Simulation summary

Hf3PAs [Cmcm, orthorhombic]; DFT-HSE06; formation energy per atom -0.9 eV/atom
Ba2Mg6In [C2/m, monoclinic]; r2SCAN+D3(BJ); formation energy per atom -0.1 eV/atom
Co3SiGe2 [P-3m1, trigonal]; DFT-PBEsol; formation energy per atom -0.2 eV/atom
Fe2PdAl2B2 [Cmmm, orthorhombic]; DFT-r2SCAN; formation energy per atom -0.5 eV/atom
Rb8SeSTe2 [P2/m, monoclinic]; DFT-PBEsol; formation energy per atom -1.0 eV/atom
Cs2TlAs [P2_1/m, monoclinic]; DFT-HSE06; formation energy per atom -0.4 eV/atom
Rh6Al2B [Fm-3m, cubic]; DFT-PBEsol; formation energy per atom -0.5 eV/atom
Zn2Si2PSb3 [C2]; DFT-PBEsol; formation energy per atom 0.0 eV/atom